Computed values

At the r2SCAN level, CsAg2CdF5 [Immm, orthorhombic] shows an energy of formation of -1.96 eV per atom.
At the MACE-MPA-0 (machine-learned potential) level, HgPb4Se5 [R-3m, rhombohedral] shows an energy of formation of -0.46 eV per atom.